Calculated properties

Formula	Symmetry	Theory	Result
Sc2VIr5B2	P4/mbm	r2SCAN	relative change in magnetic moment per unit volumetric strain, (dM/M)/(dV/V) 1.32; modulus of hydrostatic compression 251 GPa
PdMnCuO₄	Imma	r²SCAN+U	largest on-site spin moment (sphere-integrated) 3.43 μB; mean spin-splitting energy over the uppermost 1 eV of the occupied bands 0.032 eV; mean spin splitting ⟨ΔEs⟩ of the empty bands (lowest 1 eV) 0.038 eV; energy change from the most favourable altermagnetic order to the most favourable competing order 1.4 meV per magnetic atom
Gd₅O₁₀Se₂Br₃	C2/m	r2SCAN	energy offset ΔE to the next same-spin valence band 0.00 eV
NiNa₂F₅	C2/c	r²SCAN+U	zz component of the Na electric-field-gradient tensor in its principal axis system 0.54 ×10²¹ V/m²; quadrupole asymmetry parameter for sodium 0.32; Na NQCC (absolute value) 1.35 MHz; maximum sodium nuclear quadrupole resonance (NQR) frequency 0.688 MHz; zz component of the Ni electric-field-gradient tensor in its principal axis system -9.89 ×10²¹ V/m²; quadrupole asymmetry parameter for nickel 0.07